r²SCAN predicts that substitutional molybdenum on the silicon site in 4H-SiC (polytype 4H, cubic (k) Si lattice site, charge state q = +2) has an on-site spring constant k$_{min}$ of molybdenum in the most compliant direction of 29.2 eV/Å², an intermediate principal value of the onsite force-constant tensor Φ$_{ii}$ of the molybdenum atom of 35.3 eV/Å² and an on-site IFC of Mo (stiffest axis) of 35.3 eV/Å².
GGA-PBEsol predicts that substitutional molybdenum on the aluminum site in w-AlN (net charge: +1, number of unpaired electrons: 2) has an on-site spring constant k$_{min}$ of molybdenum in the most compliant direction of 14.4 eV/Å², an intermediate principal value of the onsite force-constant tensor Φ$_{ii}$ of the molybdenum atom of 30.1 eV/Å² and an on-site IFC of Mo (stiffest axis) of 30.1 eV/Å².
GGA-PBEsol predicts that Mo on Ga's site in zinc-blende GaP [F-43m] (charge +1, 2 unpaired electrons) (remark: from a small supercell, whose images affect the defect strongly) has an isotropic on-site force constant of Mo of 17.1 eV/Å².
r²SCAN gives a molybdenum interstitial in C [Fd-3m] (charge-neutral) an on-site spring constant k$_{min}$ of molybdenum in the most compliant direction of 60.3 eV/Å², an intermediate principal value of the onsite force-constant tensor Φ$_{ii}$ of the molybdenum atom of 69.1 eV/Å² and an on-site IFC of Mo (stiffest axis) of 79.1 eV/Å².